With optB88-vdW, we obtain for In4N2PAs (I-4) (biaxial ε_∥ = -1.5%, (001) plane) an energy relative to the unstrained cell of 2.948 meV/atom and a mean in-plane stress, positive in tension of -1.456 GPa. With DFT-HSE06, we obtain for BaSrFe2C6 (Fm-3m) (remark: doubtful; without LO-TO splitting) a highest zone-center phonon of 498 cm⁻¹.